Computed values

| Compound | System | Theory | Remark | Mean effective coordination number of Ca | Mean bond length of Ca [Å] | Mean Bader charge of Ca [e] | Shortest distance from Ca to O vacancy [Å] | Mean change in the bond vectors far from the dopants [Å] |
|---|---|---|---|---|---|---|---|---|
| freestanding HfO2 membrane with (001) faces and 6 cation layers, derived from the polar oIII polymorph (Pca2_1) | polar c axis, 1×2 supercell, 2 OH⁻ adsorbed on the positive surface and as many H⁺ on the negative, 1 Ca substituting for Hf and 1 O vacancy, all per 52 Å² cell, dopants in the central layers | r2SCAN+rVV10 | not checked against measurements | 5.6 | 2.283 | 1.58 | 1.98 | 0.10 |